First-principles data

Task: estimate the SevenNet-0 (machine-learned potential) result for GeSi2N4 [P21/m] (-1% biaxial strain in the (001) plane).
Answer: energy relative to the unstrained cell 2.734 meV/atom and mean in-plane stress, positive in tension -3.912 GPa